DFT results

Within r2SCAN+rVV10, a (100)-oriented surface of Al2 Si1 Zr1 (I4/mmm, #139) (5.7 Å film) (remark: doubtful: it includes the strain energy of another functional's geometry) is found to have a surface energy per unit area of 1.9 J m⁻².

A (11$\bar{2}$0)-oriented surface of Au2 Ga2 Sn1 Sr1 (P$\bar{3}$m1, #164) (9.0 Å film) was studied in HSE06 (remark: doubtful: it includes the strain energy of another functional's geometry), where its surface energy per unit area equals 0.6 J m⁻².